Simulation summary

Within r²SCAN, NbRu4Al3 [P4/mmm] is found to have a formation energy of -0.75 eV per atom.